An In atom (bonded to 5 O and 1 H; to 5 O without the defect; 2.12 Å from the defect) at interstitial H (charge -1; as H on metal; nearest metals In at 1.9 Å, In at 2.1 Å, Ga at 3.1 Å, Zn at 3.3 Å and Zn at 3.5 Å) in InGaZnO4 (amorphous, low density, 5.24 g/cm³) was studied in DFT (r2SCAN) (remark: not checked against measurements; a learned potential made the glass; usually not the lowest form at this charge; without the cell's charged background, about 0.2 eV higher per unit of positive charge; with the core hole its sign may differ), where its initial-state chemical shift of the In 1s binding energy from its mean in the defect-free film equals -0.05 eV and its initial-state In 1s core-level shift (CLS) from the same atom's binding energy in the pristine structure equals -0.12 eV.